We ran r²SCAN on PtPd2 (space group No. 164) (+3% equibiaxial strain in (0001)) (remark: without LO-TO splitting) and found that its highest-frequency Γ mode without LO–TO splitting is 198 cm-1.

We ran WC on Pb2CuO4 (space group No. 139) and found that its density of states within about 0.2 eV of the Fermi energy is 0.414 states/eV per atom.

When In3Sn (space group No. 139) is calculated with r²SCAN, the calculated energy gap is 0.00 eV.

We ran LDA on ZnNbF6 (space group No. 149) (at p = 10 GPa) and found that its density of states within about 0.2 eV of the Fermi energy is 1.188 states/eV per atom.

We ran MACE-MPA-0 (machine-learned potential) on InSbSe2 (space group P4/mmm) and found that its average volume per atom is 26.4 A^3/atom.

We ran optB86b-vdW on ordered Nb0.5Ta0.5W2 (space group No. 65) and found that its ΔEf is -0.09 eV/atom.

When Ti2InC MAX phase (ε_biax = +3.6% in the (10-10) plane, all other strains zero) is calculated with PET-OMat-S (machine-learned potential), the ΔE vs. the undeformed cell is 32.94 meV atom⁻¹ and the mean in-plane stress (negative in compression) is 8.857 GPa.

We ran GGA-PBEsol on Sn2Ge3Se2TeS2 (space group Cm) and found that its average volume per atom is 23.8 A^3/atom.

When V2CoC (space group No. 160) is calculated with PBEsol+SOC, the density of states within about 0.2 eV of the Fermi energy is 0.884 states/eV per atom, the maximum atom-resolved spin moment is 0.635 Bohr magnetons and the magnitude of the largest atomic orbital magnetic moment is 0.043 Bohr magnetons.

We ran rMS-RPBEl on CaMg2Au2 (space group No. 139) and found that its calculated energy gap is 0.00 eV.

When Cu2CdSnSe3Te (space group No. 8) (ε_biax = -1.5% in the (010) plane, all other strains zero) is calculated with GGA-PBEsol (remark: without LO-TO splitting), the highest-frequency Γ mode without LO–TO splitting is 227 cm-1.

We ran GGA-PBEsol on K2LiOCl (space group No. 123) and found that its Hill-averaged shear modulus GH is 19.07 GPa, its Young's modulus E in the Hill approximation is 47.38 GPa, its stiffness matrix element C11 is 62.45 GPa, its stiffness matrix element C12 is 13.31 GPa and its stiffness matrix element C13 is 10.05 GPa.

When LaSeF (space group No. 194) is calculated with GGA-PBEsol, the average volume per atom is 20.5 A^3/atom.

We ran GGA-PBEsol on LiCdSb (space group No. 216) and found that its average volume per atom is 24.2 A^3/atom.

We ran LDA on Hf3SSeTe4 (space group No. 156) and found that its density of states within about 0.2 eV of the Fermi energy is 0.227 states/eV per atom.

When LiSiNO (space group No. 160) is calculated with GGA-PBEsol (remark: without LO-TO splitting), the highest-frequency Γ mode without LO–TO splitting is 1020 cm-1.